{"compound": "Zn4SiGe3O12", "space_group": "Cm", "method": "r2SCAN meta-GGA", "remark": "doubtful: the cell and its end members may not have kept one structure", "energy of mixing from ZnSiO3 and ZnGeO3 in the Ibam structure [meV/atom]": 1.371}